With PBE0@PBE, we obtain for a sheet of WMoS4 [Cm] (1 layer) a CBM depth below vacuum of 3.3 eV.
Calculations on a sheet of GaS [P63mc] (2 layers) with MACE-MPA-0+D3(BJ) (machine-learned potential) yield a cleaving energy of 0.3 J/m2.